Calculated properties

1. La1 Nb1 O12 P2 S1 (space group Cc, #9): r²SCAN energy separation ΔE to the next valence band 0.17 eV
2. Br6 Cd1 Hg1 Na2 (space group R3, #146): r2SCAN+rVV10 energy separation ΔE to the next valence band 0.00 eV
3. Cs1 Dy1 S3 Zn1 (space group Cmcm, #63): r2SCAN+rVV10 energy separation ΔE to the next valence band 0.01 eV
4. Cs2HgTl2Te2 (space group C2/m): r2SCAN+rVV10 energy separation ΔE to the next valence band 0.49 eV
5. Cs3GeAsSe5 (space group P21/c): r2SCAN+rVV10 energy separation ΔE to the next valence band 0.00 eV
6. C₂₂H₁₆Cl₂N₆O₄ (space group P1̄, #2): r2SCAN+rVV10 energy separation ΔE to the next valence band 0.81 eV
7. C₁₄H₁₀N₂Se (space group C2/c, #15): r2SCAN+rVV10 energy separation ΔE to the next valence band 0.00 eV
8. Bi2 Br6 Cl3 Cs3 (space group P3̄m1, #164): r2SCAN+rVV10 energy separation ΔE to the next valence band 0.53 eV
9. Cs3 F7 Sn1 (space group P4/mbm, #127): r²SCAN energy separation ΔE to the next valence band 0.00 eV
10. Li1 Na3 O7 P2 (space group C222₁, #20): r²SCAN energy separation ΔE to the next valence band 0.00 eV
11. P1 Rh1 Se1 (space group Pca2₁, #29): r²SCAN energy separation ΔE to the next valence band 0.05 eV
12. La5AgTi2O7S5 (space group Pnma): r²SCAN energy separation ΔE to the next valence band 0.00 eV
13. Cs3 K2 O6 Tc1 (space group C2/m, #12): r²SCAN energy separation ΔE to the next valence band 0.00 eV
14. KLiHgSe2 (space group C2/m): r2SCAN+rVV10 energy separation ΔE to the next valence band 0.00 eV
15. Br6 Cd1 Cl2 Sr3 (space group C2/m, #12): r2SCAN+rVV10 energy separation ΔE to the next valence band 0.00 eV
16. SrCa2PbBr8 (space group P2/m): r2SCAN+rVV10 energy separation ΔE to the next valence band 0.48 eV
17. F1 N1 Sr2 (space group R3m, #160): r²SCAN energy separation ΔE to the next valence band 0.06 eV
18. Na3 Nb1 Se6 Sr2 (space group C2/m, #12): r2SCAN+rVV10 energy separation ΔE to the next valence band 0.00 eV
19. Ag2 Ca1 O6 Se2 (space group C2/m, #12): r²SCAN energy separation ΔE to the next valence band 0.18 eV
20. As2 Cs3 Cu2 K1 (space group Pm, #6): r2SCAN+rVV10 energy separation ΔE to the next valence band 0.54 eV
21. C16H11N4O3Re (space group P-1): r2SCAN+rVV10 energy separation ΔE to the next valence band 0.00 eV
22. N3 Na3 Os1 (space group Cmcm, #63): r²SCAN energy separation ΔE to the next valence band 0.19 eV
23. F4 Rb1 Tl1 (space group Pbcm, #57): r²SCAN energy separation ΔE to the next valence band 0.00 eV
24. Cl7 Ga1 Pb3 (space group C2/m, #12): r2SCAN+rVV10 energy separation ΔE to the next valence band 0.21 eV